Simulation summary

| Crystal | Space group | System | Theory | Nearest-neighbor Pd-Al distance (charge state +1) [Å] | Nearest-neighbor Pd-Al distance (charge state 0) [Å] |
|---|---|---|---|---|---|
| ordered AlSb$_{0.75}$As$_{0.25}$ | P$\bar{4}$3m | Pd$_\text{i}$ defect, ordered alloy | DD-RSH-CAM | 2.74 | 2.49 |